Simulation summary

Q: What does r2SCAN+rVV10 give for titanium(0001) on an yttrium oxyfluoride (0001) (rhombohedral oxyfluoride structure) substrate?
A: The spacing is 1.23 Å.

Task: estimate the r2SCAN+rVV10 result for gold(111) on a magnesium fluoride (110) (rutile structure) substrate.
Answer: spacing 2.42 Å